Simulation summary

Within HSE06 hybrid DFT, a (100)-oriented surface of Na2LiPSe4 (I-4, #82) (3.6-Å-thick slab) is found to have a theoretical min. direct gap of 3.054 eV.

Hf substituting for Au in beta-Ti3Au (Pm-3n) (1 in 8) was studied in PET-OMat-S (machine-learned potential), where its substitutional energy equals 2.21 eV.

A (100)-oriented surface of AgCu2PSe4 (I-42m, #121) (11.4-Å-thick slab) was studied in r2SCAN meta-GGA, where its theoretical min. direct gap equals 1.210 eV.

In substituting for Pb (next to 5 Se and 1 Te) in Pb5Se2Te3 (Fmmm) (1 in 15) was studied in r2SCAN meta-GGA, where its theoretical energy separation between the highest filled and lowest empty states equals 0.000 eV.

Within r2SCAN meta-GGA, a (100)-oriented surface of Fr2WOCl5 (I4mm, #107) (10.7-Å-thick slab) is found to have a mean NN distance of 2.518 Å, an extent of the slab's atomic coordinates along the surface normal of 10.47 Å and a minimum nearest-neighbour distance of 1.703 Å.

Within r2SCAN meta-GGA, Si substituting for Ge in YPdZnGe2 (I-4m2) (1 in 10) is found to have a substitutional energy of -0.24 eV.

Ti8Ge4AlSnPb2 (C2/m, #12) was studied in GGA-PBEsol, where its average volume per atom equals 18.7 A^3/atom.

Within HSE12, Ta9Nb2 (C2/m) is found to have a theoretical band-gap energy of 0.00 eV.

Sr incorporated on the Ba sublattice (SrBa) in BaRh3Ge2 (barium rhodium germanide) (P6/mmm, #191) (site fraction 1/6) was studied in optB86b-vdW (remark: doubtful: it includes the strain energy of another functional's geometry), where its substitutional energy equals -0.11 eV.

Within DFT-LDA, a (100)-oriented surface of V2WSi2 (vanadium tungsten silicide) (P4/mbm, #127) (19.3-Å-thick slab) is found to have an electronic DOS in a window of about ±0.2 eV centered on the Fermi energy of 0.804 states/eV per atom.

Y incorporated on the Sn sublattice (YSn) in α-SnO (P4/nmm, #129) (site fraction 1/16) was studied in r²SCAN+D3(BJ), where its substitutional energy equals -3.47 eV.

intermetallic Ag3Al (C2/m, #12) was studied in HSEsol, where its electronic DOS in a window of about ±0.4 eV centered on the Fermi energy equals 0.242 states/eV per atom.

Ca2Ni3P4 (P-4m2) was studied in PBEsol+DMFT, where its maximum long-time d-shell magnetic moment in the paramagnetic phase equals 0.069 μB and its largest instantaneous d-shell moment m_inst equals 0.983 μB.

Within r²SCAN+SOC, a (110)-oriented surface of intermetallic MoPt3 (Pmmm, #47) (6.8-Å-thick slab) (remark: doubtful: it includes the strain energy of another functional's geometry) is found to have an E_surf of 1.95 J m⁻².

Within BLYP, I incorporated on the Te sublattice (ITe) in MgCu2SnTe4 (magnesium copper tin telluride) (P-42m, #111) (site fraction 1/16) (remark: doubtful: it includes the strain energy of another functional's geometry) is found to have a substitutional energy of -0.06 eV.

A neutral Se vacancy (VSe) (next to 3 In) in a sheet of InSe2 (indium selenide) (24 atoms per supercell) was studied in r2SCAN meta-GGA (remark: doubtful), where its workfunction equals 6.19 eV.